Calculated properties

CrSi2 (I4/mmm), (110) surface, 8.6 Å film / PBE (remark: doubtful: it includes the strain energy of another functional's geometry) / surface energy per unit area: 2.0 J/m^2
Zr2CN (P4/mmm), (110) surface, 9.3 Å film / PBE / surface energy per unit area: 1.4 J/m^2
magnesium zinc selenide (MgZnSe₂) (P4/mmm), (110) slab, 13.6 Å thick layer / PBEsol (remark: doubtful: it includes the strain energy of another functional's geometry) / surface energy per unit area: 0.4 J/m^2
Li (Fm-3m), (001) surface, 10.8 Å film / PBEsol / surface energy per unit area: 0.5 J/m^2